DFT results

[DFT-r2SCAN] AlN in P63mc, cleavage through a sheet of Sc on Al sites in the (10-10) plane, wurtzite structure, 1.62 Sc per nm² or 1 per 4 primitive cells of the plane, neutral cell, cut between atomic planes 1.79 Å apart, with Al and N outermost on both sides (remark: on a k-mesh that may miss the band edges): calculated band gap at a rigid opening of 0.25 Å = 4.62 eV, calculated band gap at a rigid opening of 0.45 Å = 4.31 eV, calculated band gap at a rigid opening of 0.65 Å = 3.94 eV, calculated band gap at a rigid opening of 0.9 Å = 3.35 eV, calculated band gap at a rigid opening of 1.4 Å = 2.42 eV, calculated band gap at a rigid opening of 2.2 Å = 1.75 eV
[HSE06 on r2SCAN geometries] silicon in Fd-3m, no. 227, ordered alloy with O on 1 of 16 Si sites, neutral orthorhombic Imm2 Si15O under [11-2] shear loading on (111), otherwise stress-free (remark: the cell distorts with no load, and only one orientation of that was followed; on a coarse k-mesh that may miss the band edges): band gap at the r2SCAN peak stress (highest occupied to lowest unoccupied level, zero if the solute adds carriers) = 0.27 eV
[DFT-r2SCAN] LiTaO3 in R3c, LiNbO3-type structure, in biaxial tension in (10-10), equal strains in the plane, free along its normal (remark: on a k-mesh that may miss the band edges): calculated energy gap Eg at biaxial strain ε = 0% = 4.34 eV, calculated energy gap Eg at biaxial strain ε = 0.8% = 4.27 eV, calculated energy gap Eg at biaxial strain ε = 2% = 4.19 eV, calculated energy gap Eg at biaxial strain ε = 4% = 4.14 eV
[DFT-HSE06] Σ21 (4-21)[11-2] symmetric tilt grain boundary in diamond-cubic C (remark: from thin grains and few k-points, so it can be tenths of an eV off; the cell has a built-in field): calculated E_gap = 5.52 eV, highest filled level measured from the bulk valence band maximum = -0.23 eV, lowest unoccupied state energy referenced to the bulk conduction-band minimum = -0.07 eV
[DFT-r2SCAN] alumina in R-3c, no. 167, corundum-type, uniaxial strain ⊥ (0001), laterally clamped (remark: on a k-mesh that may miss the band edges; past the first instability in r2SCAN): calculated band gap at 15% tensile strain = 4.59 eV, calculated band gap at 18% tensile strain = 4.04 eV, calculated band gap at 21% tensile strain = 3.56 eV
[DFT-HSE06] Σ37 (610)[001] symmetric tilt grain boundary in diamond-cubic Ge (remark: from thin grains and few k-points, so it can be tenths of an eV off; may depend on the cell's size): calculated E_gap = 0.96 eV, highest filled level measured from the bulk valence band maximum = -0.29 eV, lowest unoccupied state energy referenced to the bulk conduction-band minimum = -0.04 eV
[HSE06 on r2SCAN geometries] silicon carbide in P6_3mc, no. 186, polytype 4H, shear plane (11-22), shear direction [-1-123], other σij = 0 (remark: on a coarse k-mesh that may miss the band edges): band gap at the r2SCAN maximum stress = 0.17 eV
[DFT-r2SCAN] gallium arsenide in F-43m, no. 216, ordered alloy with Zn on 1 of 8 Ga sites, Ga7ZnAs8 (F-43m), uncharged cell, stretched in the [111] direction with all other strains free to relax (remark: on a coarse k-mesh that may miss the band edges): band gap at the r2SCAN peak stress (highest occupied to lowest unoccupied level, zero if the solute adds carriers) = 0.00 eV
[DFT-r2SCAN] HfO2 in P21/c, baddeleyite structure, axes a < b < c, β = 100°, in tension along [100], other stresses relaxed (remark: on a k-mesh that may miss the band edges): calculated band gap at 0% tensile strain = 4.55 eV, calculated band gap at 1% tensile strain = 4.52 eV, calculated band gap at 2.5% tensile strain = 4.48 eV, calculated band gap at 5% tensile strain = 4.36 eV, calculated band gap at 7.5% tensile strain = 4.18 eV, calculated band gap at 8.8% tensile strain = 4.08 eV
[DFT-r2SCAN] gallium nitride in P6_3mc, no. 186, wurtzite-type, compressed along [0001] with transverse and shear stresses relaxed to zero (remark: on a coarse k-mesh that may miss the band edges): band gap at the r2SCAN maximum stress = 2.35 eV
[HSE06 on r2SCAN geometries] Si3N4 in P63/m, β-Si3N4-type structure, in hydrostatic tension (remark: on a coarse k-mesh that may miss the band edges): band gap at the r2SCAN maximum stress = 2.04 eV